## fully passivated Si(100)-2×1 with one NH2 on each dimer atom along one side of the row and one H on each along the other, band of the scissor of NH2 bonded to Hf and Si (one mode per cell) at the reacting site after the step N-H* + HfCl4 → N-HfCl3* + HCl, 1.2 nm² surface cell
rev-vdW-DF2 results
remark: the product may have lower forms
ω_harm: 1494 cm-1